Simulation summary

r²SCAN, intrinsic part, bands filled at 300 K run on PtPb [P63/mmc] finished: spin Hall conductivity (r2SCAN) = 478 ħ/e S/cm, collinear spin Hall conductivity from r2SCAN with spins parallel to the spin current = 282 ħ/e S/cm
r²SCAN, intrinsic part, bands filled at 300 K run on Nb6Bi2O [P-4m2] finished: spin Hall conductivity (r2SCAN) = -261 ħ/e S/cm, collinear spin Hall conductivity from r2SCAN with spins parallel to the spin current = 217 ħ/e S/cm
r²SCAN, intrinsic part, bands filled at 300 K run on orthorhombic B₂IrW₂ [Immm] finished: spin Hall conductivity (r2SCAN) = -32 ħ/e S/cm, collinear spin Hall conductivity from r2SCAN with spins parallel to the spin current = 134 ħ/e S/cm
r²SCAN, intrinsic part, bands filled at 300 K run on cubic CGa₂Ta₄ [Fd3̄m] finished: spin Hall conductivity (r2SCAN) = -770 ħ/e S/cm, collinear spin Hall conductivity from r2SCAN with spins parallel to the spin current = 0 ħ/e S/cm